Task: estimate the HSE result for a pair made of C substituting for B and a N vacancy in hexagonal BN (at the measured lattice, charge -1, spin 1/2, about C1 symmetry, nucleus: B with 3 N at 1.46 to 1.56 Å, 3.03 Å from the atom with the most spin) (remark: this charge is never the stable one; in a test radical the isotropic part was over 25% off the all-electron value).
Answer: isotropic ¹¹B hyperfine coupling a -1.28 MHz and axial ¹¹B hyperfine coupling b (A∥ = a + 2b) 0.94 MHz